DFT results

## gaseous BCl(NH3), name: amminechloroboron
r2SCAN-D4//ωB97X-D3(BJ) results
remark: not checked against measurements; the ion is at best metastable
vertical detachment energy (VDE) of the anion as a loosely bound fragment complex: 1.91 eV

## zinc blende Si₀.₅Ge₀.₅ (No. 216), (V(Si) + Hᵢ) complex, an ordered alloy, charge 0, spin 1/2, about Cs symmetry, nucleus: Si with 4 Ge at 2.40 to 2.41 Å, 2.4 Å from the atom with the most spin, mean of 2 alike
r2SCAN on HSE06 geometries results
remark: the isotropic part lacks core polarization
Si-29 contact hyperfine constant: -10.4 MHz
²⁹Si anisotropic hyperfine parameter b (with A∥ = a + 2b): -3.87 MHz

## P at the Cu/TaN coincidence phase boundary, (111) plane of Cu against the N-terminated (0001) plane of WC-type TaN, Γ = 1/0.66 atoms/nm², 4:3 interface supercell, twisted by 30°, TaN lattice strained -0.6% and -0.6%
DFT (r2SCAN) results
remark: this method missed its lab check; an idealized interface, with no sites tried inside the TaN; the fracture surfaces are metastable
solute-induced change in the work of separation per solute atom in the Rice-Wang model, solute on the Cu side after fracture (negative = embrittling): -0.56 eV
areal change in interface separation energy caused by the solute, solute left on the Cu surface: -0.14 J m-2

## amorphous In-Ga-Zn-O (In:Ga:Zn = 3:1:2), O atom (of those within 4 Å) whose 1s level changes most at an O vacancy (charge +2)
r2SCAN with a full core hole results
remark: such values missed their lab check; a learned potential made the glass; some sites include a lasting rearrangement of the glass
shift of the intensity-weighted mean energy of the oxygen K-edge absorption from the same atom's defect-free value, averaged across 16 sites: -0.02 eV
shift in the center of gravity of the O K-edge absorption spectrum relative to the same atom in the defect-free structure, lowest value among 16 sites: -0.30 eV
O K-edge absorption centroid shift relative to the same atom without the defect, maximum over 16 sites: 0.34 eV
O K-edge NEXAFS centroid shift scatter (1σ, N = 16 sites): 0.19 eV

## bare (1̄11) surface of the monoclinic polymorph of ZrO₂, ordered monolayer of the carboxylic acid C13H26O2 (R-COOH → RCOO* + H*, R = dodecyl, H* on a surface anion)
r2SCAN+rVV10 on rev-vdW-DF2 geometries results
remark: this kind of calculation missed its lab check
most favorable packing density by energy per molecule (2.25 or 4.51): 2.25 molecules/nm²

## charge-compensated Y/Ga co-doped polar orthorhombic Hf₀.₅Zr₀.₅O₂ (Pca2_1) with Y on 6.25% and Ga on 6.25% of cation sites and vacancies on 3.12% of O sites, stress-free, Hf₁₄Zr₁₄Y₂Ga₂O₆₂ SQS supercell, one configuration
r2SCAN+rVV10 results
effective coordination number of gallium: 5.1
average bond length of Ga: 1.969 Å
effective coordination number of oxygen: 3.3
average bond length of O: 2.123 Å

## O dangling bond (backed by one Si) near the interface of SiO2 on Si(001), 3.8 Å into the amorphous SiO2 from interface 1, total charge 0, reaction: O-H + H′2 → O-H′ + HH′
HSE06 + transition-state theory with a kT/h prefactor results
remark: one path at one site in one model; this method missed its lab check
log10 of the ZPE-corrected reverse rate constant in s⁻¹ at 125 °C: -23.2
log10 of the ZPE-corrected reverse rate constant in s⁻¹ at 400 °C: -8.2

## gas-phase reaction SnCl3(hmds) → SnCl3 + hmds, hmds: bis(trimethylsilyl)amido
CCSD(T)//PBE0-D3(BJ) results
remark: not checked against measurements
bond dissociation enthalpy at 298 K: 341.2 kJ/mol

## PH₂⁻ formation by gas-phase elimination of atomic F from PH₂F⁻
ωB97M-V//ωB97X-D3(BJ) results
remark: not checked against measurements; the ion is at best metastable
E_diss at 0 K: 3.10 eV

## the reaction CHCHCCH2O* + O* → CHCHCCHO* + OH* on Ru(10-15)
rev-vdW-DF2 results
remark: not checked against measurements
ΔE_rxn (species adsorbed separately): -0.02 eV

## bulk CoCl2 (R-3m), etch reaction CoCl2(s) + 2 Hhfac(g) → Co(hfac)2(g) + 2 HCl(g)
ωB97M-V//r2SCAN+rVV10 results
remark: only r2SCAN+rVV10 has a lab check's verdict; another spin state is close in energy
overall reaction energy, normalized per atom removed: 1.64 eV

## the gas-phase ligand exchange TiI4 + SiCl4 → TiClI3 + SiCl3I
ωB97X-D3(BJ) results
S(products) − S(reactants) at 298 K and 1 bar: 30.0 J/(mol K)
zero-point vibrational energy contribution to the heat of reaction: -0.5 kJ/mol

## the gas-phase reaction Hf(nPr)Cl3 → HfCl3 + nPr
a collision-limit estimate on CCSD(T)//PBE0-D3(BJ) results
remark: not checked against measurements
log10 of an upper bound on the high-pressure rate constant in s⁻¹ at 200 °C: -14.5
log10 of an upper bound on the high-pressure rate constant in s⁻¹ at 300 °C: -8.6
log10 of an upper bound on the high-pressure rate constant in s⁻¹ at 400 °C: -4.4

## ZB InAs, point defect O(As), +1 charge state, excluding phonon scattering by free carriers
HSE06 (partly with r2SCAN force constants) + T-matrix and Boltzmann transport results
remark: the same calculation in r2SCAN missed its lab check on dopants that give free carriers; the defect's scattering is probably a little low
threshold defect concentration (10% decrease in lattice thermal conductivity κ_lat, 300 K): 1.5e+18 cm⁻³
threshold defect concentration (50% decrease in lattice thermal conductivity κ_lat, 300 K): 3.7e+19 cm⁻³

## amorphous Ga-Zn oxide (Ga:Zn = 1:1), Ga atom (neighbours O at 1.84, 1.86 and 1.87 Å; H at 1.57 Å; nearest metal Ga at 2.97 Å; 1.57 Å from the defect) at an O vacancy holding one H (charge -1; as H on metal; the missing O was bonded to 3 Ga; nearest metals Ga at 1.8 Å, Ga at 1.9 Å, Ga at 2.3 Å, Zn at 3.1 Å and Zn at 3.2 Å)
HSE06 on r2SCAN geometries results
remark: such values missed their lab check; a learned potential made the glass; metals trap two of the electrons, and in HSE06 such forms are almost never as stable as charge +1
nuclear quadrupole coupling constant C_Q of ⁷¹Ga: -10.3 MHz
η (EFG): 0.86

## gas-phase reaction [GaMe2(NEtMe)]2 → 2 GaMe2(NEtMe)
r2SCAN-D4//PBE0-D3(BJ) results
remark: not checked against measurements
dissociation enthalpy at 298 K: 183.8 kJ/mol